Calculated properties

| Formula | Space group | Case | measured | Method | Calculated VBM–CBM gap [eV] |
|---|---|---|---|---|---|
| Hf4S7Se | P3m1 | -0.75% biaxial strain in the (0001) plane | - | HSE06@PBE | 1.53 |
| Hf2TiNiSi4 | Pm, monoclinic | - | - | optB86b-vdW | 0.00 |
| ordered Ga0.25Al0.75As | Pm, monoclinic | +1.5% shear strain between [001] and [100] | unstrained Ga0.25Al0.75As (alloy, F-43m): band gap 2.0 eV (300 K, indirect, Schottky barrier photoresponse) | PBEsol+D3(BJ) | 0.98 |
| LiNbS3 | R-3, rhombohedral | +1.5% uniaxial strain along [1-100], other dimensions held | - | HSE06@PBE | 1.93 |